{"compound": "ordered inverse spinel zinc orthotitanate", "system": "Zn hopping between interstitial positions, ion charge: 2, path: the easiest", "method": "r²SCAN on a learned potential's paths", "migration barrier [eV]": 0.24}